an antiparallel bilayer of SnSe2 with its upper layer shifted 5/12 of the cell's long diagonal from AbC CbA stacking, at +2% biaxial strain, sites lettered from the bottom, anions in capitals, AbC AcB is at 1/3 by r2SCAN+rVV10 (remark: not checked against measurements) => energy relative to AbC AcB stacking 13.24 meV per unit cell, interlayer spacing between the facing atomic planes 3.138 Å, electrostatic potential step (vacuum above minus below) 17.1 mV
PtSe2 on HfSe2 (antiparallel heterobilayer, AbC BaC stacking), site letters run upward, cations lowercase and anions uppercase, layers constrained to equal in-plane lattice constants by r2SCAN+rVV10 (remark: not checked against measurements) => energy relative to AbC AcB stacking 15.85 meV per unit cell, interlayer spacing between the facing atomic planes 3.167 Å, electrostatic potential step (vacuum above minus below) -163.8 mV, interlayer shear mode of rigid layers 11.3 cm-1, interlayer breathing mode of rigid layers 24.6 cm-1, electron transfer from the lower layer to the upper 4.77 ×10¹² cm⁻²
an antiparallel bilayer of HfS2 with its upper layer shifted 1/6 of the cell's long diagonal from AbC CbA stacking, at +4% biaxial strain, sites lettered from the bottom, anions in capitals, AbC AcB is at 1/3 by r2SCAN+rVV10 (remark: not checked against measurements) => energy relative to AbC AcB stacking 40.02 meV per unit cell, interlayer spacing between the facing atomic planes 3.406 Å, electrostatic potential step (vacuum above minus below) 1.6 mV
antiparallel bilayer of PtSe2 on SnS2 in AbC CbA stacking, site letters run upward, cations lowercase and anions uppercase, layers constrained to equal in-plane lattice constants by r2SCAN+rVV10 (remark: not checked against measurements) => energy relative to AbC AcB stacking 81.14 meV per unit cell, interlayer spacing between the facing atomic planes 3.785 Å, electrostatic potential step (vacuum above minus below) -40.0 mV